Calculated properties

Within HSE03, Sc₂MnCdC (space group P4/mmm, tetragonal) (at the lattice parameters of Sc₂MnAuC) is found to have a spin polarisation near the Fermi level of 15.52 % and a largest atomic spin magnetic moment of 3.184 μ_B.